Computed values

When ordered Sc₀.₇₅In₀.₂₅N (P-43m) is calculated with PET-MAD-S 1.6 (machine-learned potential), the excess enthalpy over a mechanical mixture of F-43m ScN and F-43m InN is -7.022 meV/atom. We ran PET-MAD-S 1.6 (machine-learned potential) on ordered Sc₀.₂₅In₀.₇₅N (P-43m) and found that its excess enthalpy over a mechanical mixture of F-43m ScN and F-43m InN is 18.27 meV/atom.